Nb4B (Pmc21, No. 26) was studied in r²SCAN, where its volume equals 15.4 Å³ per atom.
Within r2SCAN+rVV10, La2ZnNiS6 (Pc, No. 7) is found to have a calculated least direct gap of 0.44 eV.
Within r²SCAN, Ti3CrRu8GaGe3 (Pm-3m, No. 221) is found to have a density of 9.81 g/cm³, an energy above competing phases of -20 meV/atom, a cohesive energy of 5.80 eV/atom and a states at Fermi level of 0.26 per eV per atom.
V2SiSe5 (Cm, No. 8) was studied in r2SCAN+rVV10, where its density equals 4.98 g/cm³, its energy above competing phases equals 38 meV/atom, its cohesive energy equals 4.31 eV/atom and its states at Fermi level equals 0.26 per eV per atom.
Within r²SCAN, Ru3O8 (Pmna, No. 53) (remark: the magnetic order is undecided) is found to have a largest atomic moment of 0.60 μB, a magnetisation of 0.00 T, a size of the spin polarisation at Fermi level of 0.00 % and a lead of parallel spins over the best other order of -3 meV per magnetic atom.
Within r2SCAN+rVV10, SrAg2F4 (R-3m, No. 166) is found to have a bulk modulus of 64 GPa.
Ga2Mo3N6 (Cmcm, No. 63) was studied in r²SCAN, where its net moment equals 0.00 μB per atom.
NiPdO3 (Cmmm, No. 65) was studied in r²SCAN, where its volume equals 10.1 Å³ per atom.